Simulation summary

InGaZnO4 with an amorphous structure, Ga atom (bonded to 6 O; 2.68 Å from the defect) at interstitial H (charge +1; as a hydroxyl; nearest metals Zn at 2.2 Å, In at 2.6 Å, Ga at 2.7 Å, In at 2.8 Å and Ga at 2.9 Å) by r²SCAN (remark: not checked against measurements; a learned potential made the glass; without the cell's charged background, about 0.2 eV higher per unit of positive charge; with the core hole its sign may differ) → initial-state Ga 1s binding-energy shift (relative to its element's mean in the defect-free film) 0.08 eV, initial-state Ga 1s binding-energy shift (relative to the same atom without the defect) 0.16 eV
amorphous Ga2O3, Ga atom (bonded to 4 O; 3.60 Å from the defect) at interstitial H (charge -1; as H on metal; nearest metals Ga at 1.6 Å, Ga at 2.8 Å, Ga at 2.9 Å, Ga at 3.0 Å and Ga at 3.2 Å) by r²SCAN (remark: not checked against measurements; a learned potential made the glass; usually not the lowest form at this charge; without the cell's charged background, about 0.2 eV higher per unit of positive charge; with the core hole its sign may differ) → initial-state Ga 1s binding-energy shift (relative to its element's mean in the defect-free film) 0.36 eV, initial-state Ga 1s binding-energy shift (relative to the same atom without the defect) 0.02 eV